Computed values

r2SCAN+rVV10 gives the reaction O-H* + InMe3 → O-InMe2* + CH4 (first ligand exchange) on hydroxylated monoclinic ZrO2(-111), with 4.5 bridging OH per nm² (slab area 1.33 nm² per cell) a vacuum-referenced highest occupied level of the reacted slab once any volatile product has desorbed of -6.17 eV, an E_LUMO − E_vac of the slab after reaction, with any gaseous byproduct removed of -2.02 eV and an outward dipole moment change Δμ per cell after the reaction step, relative to the surface before it, excluding any gas-phase product of 0.07 e Å. RPBE ΔSCF on r2SCAN+rVV10 geometries gives an S atom (bonded to H and C, and to 2 Co of the surface) of intact adsorbed EtSH on clean Co(0001) surface (coverage 1.19 × 10¹⁴ cm⁻²) (remark: its lab check passed, but had no case like this; at best metastable, as a reacted form is lower) a S 2p3/2 binding energy (referenced to the Fermi level, calibrated to one measured line) of 163.82 eV. PBEsol on HSE06 geometries gives Cu on Ti's site in rutile TiO2 in P42/mnm (charge +2, spin 5/2, about C1 symmetry, nucleus: Ti with 6 O at 1.82 to 2.13 Å, 3.19 Å from the atom with the most spin) (remark: not checked against measurements; a lower, rearranged state exists; not a gapped ground state in this method) a nuclear quadrupole coupling constant CQ of ⁴⁷Ti of 15.1 MHz. DFT (r2SCAN) gives H interstitial in amorphous InGaZnO4 (cooling rate 3 K/ps) (+1 charge, hydroxyl H on an O linked to Zn at 2.02 Å and In at 2.15, 2.46 Å, next O at 2.21 Å from H) (remark: a learned potential made the glass; this method's wavenumbers just missed their lab check) a harmonic vibrational frequency of the O-H stretch of 3669 1/cm, a d(O–H) of 0.969 angstrom and a net atomic charge of H from Bader analysis of 0.57 e.